At the transition-state theory on rev-vdW-DF2//r2SCAN+rVV10 level, the reaction [C2H3O2]* + Mo(cht)(CO)3 → [C2H3O2]Mo(cht)(CO)2* + CO (Mo(cht)(CO)3 = tricarbonyl(cycloheptatriene)molybdenum) at a full inhibitor layer of acetic acid (bound by AcOH + OH* → C2H3O2* + H2O; 3.4 per nm²) on amorphous SiO2 with 4.1 OH per nm² (1.45 nm² cell, gas at 10 Pa) (remark: not checked against measurements; an unconfirmed saddle; one patch of a glass that a learned potential made; the slab has a lower form; with estimated vibrations) shows a log10 of the site-normalized net reaction rate in s⁻¹ at 150 °C, with competing channels neglected of -12.3, a log10 of the site-normalized net reaction rate in s⁻¹ at 250 °C, with competing channels neglected of -10.1 and a log10 of the site-normalized net reaction rate in s⁻¹ at 350 °C, with competing channels neglected of -8.6.